At the DFT-LDA level, the (11-20) surface of InGaAsSb [R3m] (6.6 Å film) shows an E_vac − E_VBM of 4.90 eV.

At the HSE06@PBE level, the (11-20) surface of GaAlN2 [R3m] (6.3 Å film) shows an E_vac − E_VBM of 6.62 eV.

At the SCAN level, a sheet of rhombohedral ScSbSe₂Te [R3m] (number of layers: 1) (remark: doubtful) shows an E_vac − E_VBM of 4.76 eV.

According to GGA-PBE, a 3C-aluminum nitride(110) slab (6.2 Å slab) has an E_vac − E_VBM of 5.73 eV. Measurements on AlN (P63mc) find an ionisation energy of 9.5 eV (air-exposed epitaxial film, unchanged after sputter and anneal, synchrotron ARUPS).

According to GGA-PBEsol, the (101) surface of SrNi2As2 [I4/mmm] (3.8 Å film) has an E_vac − E_VBM of 4.75 eV.

According to GGA-PBEsol, a w-boron nitride(112̄0) slab [P6₃mc] (12.7 Å slab) has an E_vac − E_VBM of 6.72 eV.

At the r2SCAN+D3(BJ) level, a sheet of α-HgI2 [P42/nmc] (3 layers) shows an E_vac − E_VBM of 6.29 eV.

At the GGA-PBE level, a rutile-type silica(100) slab (8.5 Å slab) shows an E_vac − E_VBM of 8.64 eV. In experiments on SiO2 (amorphous), the ionisation energy is 9.4 eV.